DFT results

According to r²SCAN, MoNiPt₂ (Pmmm) has an average volume per atom of 14.1 Å3/atom.
According to r²SCAN, Ir₅MoNb₄ (P4/mmm) has a reflectivity at 450 nm of 60 %, a reflectivity at 550 nm of 59 %, a reflectivity at 633 nm of 54 % and a reflectivity at 650 nm of 53 %.
According to r²SCAN, AlAu₃Sn (C2/m) has a number of electrons in occupied 5p states per Sn atom of 2.6 and an occupied Sn 5p band centre relative to EF of -3.70 eV.
At the r²SCAN level, NiPt (P4/nmm) shows a L* (CIELAB colour) of 87, a CIELAB a* (+ red, − green) of 1, a CIELAB b* of 5 and a C*ab of 5.
At the r²SCAN level, K2ZnH4 (Pnma) shows a distance to the convex hull of 0.0 meV/atom, an E_coh per atom of 2.11 eV/atom and a D_calc of 2.16 g cm⁻³.
According to r²SCAN + spin-orbit coupling, C11H8BrN3O (P-1) has a valence-band spin splitting of 0.00 meV, a valence-band linear Rashba/Dresselhaus spin-splitting coefficient of 0.00 eV Å, a spin-splitting energy ΔE (CB) of 0.00 meV and a spin-splitting coefficient α for conduction electrons of 0.00 eV Å.
At the r²SCAN level, Hf2GaAl5 (Pbam) shows a number of electrons in occupied 3p states per Al atom of 2.1 and an occupied Al 3p band centre relative to EF of -4.38 eV.
At the r²SCAN level, O₈P₂SnSr (C2/m) shows an elastic constant C44 of 56.0 GPa, an elastic constant C55 of 40.9 GPa, an elastic constant C66 of 44.3 GPa, an elastic constant C15 of -18.2 GPa, an elastic constant C25 of -19.1 GPa and an elastic constant C35 of -14.8 GPa.
At the r²SCAN level, AlPt₂Sc (Pmmm) shows a real dielectric function ε1(633 nm) of -4.8 and an optical dielectric constant (imaginary part, 633 nm) of 16.
According to r²SCAN, Ir₇Si₄Y₃ (C2/m) has an avg. Im ε_inter for λ from 800 to 2500 nm of 37.
At the r²SCAN level, AlP₃Si (Pnma) shows a m*_DOS (electrons) of 0.50 m_e, a 300 K effective density of conduction-band states NC of 8.9e+18 cm⁻³, a splitting between the lowest and second-lowest conduction bands of 0.00 eV, an effective mass (holes) of 0.47 m_e, an effective hole mass for density of states calculations of 1.1 m_e and a Nv at 300 K of 2.7e+19 cm⁻³.
At the r²SCAN+rVV10 shifted to the HSE06 gap level, Cl₆LiNaNb (P-31c) shows a no(589 nm) of 1.73 and a nc(589 nm) of 1.78.
According to r²SCAN, PdSbSe (P2₁3) has an unscreened Drude plasma energy of 2.91 eV, an energy of the lowest plasmon mode of 6.22 eV, a solar energy absorption of an opaque layer of 47 %, a luminous transmittance T_lum for a 10 nm thin film of 29 % and an avg. Im ε_inter for λ from 800 to 2500 nm of 33.
At the r²SCAN+U level, CrF₆Zn₂ (P2₁/c) shows a distance to the convex hull of 80 meV/atom and a D_calc of 4.36 g cm⁻³.
At the r²SCAN level, Ba₃In₂Zn₉ (Immm) shows a number of electrons in occupied 5p states per In atom of 3.2 and an occupied In 5p band centre relative to EF of -2.78 eV.
At the HSE level, barium bromate (Fdd2) shows a computed electronic band gap of 6.15 eV.